Computed values

sublimation 2 Sm(C2H12B2N)3(s) → Sm2B12C12H72N6(g) (C2H12B2N has SMILES [BH3-][N+]([BH3-])(C)C), chain-like P21/c structure with a 4-formula-unit primitive cell by rev-vdW-DF2 (remark: this method missed its lab check on differences between like compounds; this functional's sublimation energies depend on the pseudopotentials) => static sublimation energy (no vibrations) 214.2 kJ/mol, sublimation enthalpy at 298 K (estimated as the static energy minus 2RT) 209.2 kJ/mol